harmonic transition-state theory on optB88-vdW//rev-vdW-DF2 predicts that the reaction Ir(EtCp)(chd)* → Ir(cyclo[C(CH2CH2)CHCHCHCH])(chd)* + H* on Ir(100) (chd: 1,3-cyclohexadiene) (remark: the same calculation in rev-vdW-DF2 missed its lab check on barriers; an adsorbed state has a lower form, perhaps behind a barrier) has a log10 of the rate constant of the forward reaction in s⁻¹ at 200 °C of 5.5, a log10 of the rate constant of the forward reaction in s⁻¹ at 300 °C of 6.7 and a log10 of the rate constant of the forward reaction in s⁻¹ at 400 °C of 7.5.
harmonic transition-state theory on r2SCAN+rVV10//rev-vdW-DF2 gives CHCHCCHCCH* → CHCCHCCHC* + H* on Rh(100) (remark: the same calculation in rev-vdW-DF2 missed its lab check on barriers) a log10 of the rate constant of the forward reaction in s⁻¹ at 200 °C of 7.4, a log10 of the rate constant of the forward reaction in s⁻¹ at 300 °C of 8.5, a log10 of the rate constant of the forward reaction in s⁻¹ at 400 °C of 9.2 and a common logarithm of the rate constant of the back reaction in s⁻¹ per site, at 300 °C and unit coverages of 6.7.
harmonic transition-state theory on RPBE//rev-vdW-DF2 gives the reaction Ru(Me-amd)2(CO)2* → Ru(Me-amd)2(CO)* + CO* on Ru(10-15) precovered with 5.9 CO per nm² (1.69 nm² cell, Me-amd: N,N'-dimethylacetamidinate) (remark: the saddle has no imaginary mode on a rigid slab; may be too fast, as any rise to the separated fragments isn't counted; the reactant is unbound in this method, so this means little) a log10 of the rate constant of the forward reaction in s⁻¹ at 200 °C of 8.9, a log10 of the rate constant of the forward reaction in s⁻¹ at 300 °C of 9.6 and a log10 of the rate constant of the forward reaction in s⁻¹ at 400 °C of 10.0.